Computed values

r2SCAN meta-GGA predicts that MgYCu$_2$ (space group P6$_3$/mmc) has a lattice constant a of 4.516 Å, a lattice constant c of 8.386 Å, a density of 5.389 g/cm³ and a mean distance to the nearest neighbour of 2.739 Å. EAM (force field) predicts that AuCu$_7$ (space group Fm-3m) has a bulk modulus of 110 GPa.